DFT results

Task: estimate the r2SCAN+rVV10 result for Br6 Np1 Tl2 (P3̄1m).
Answer: number of electrons in occupied 4p states per Br atom 5.2 and occupied Br 4p band center relative to the valence band maximum -2.18 eV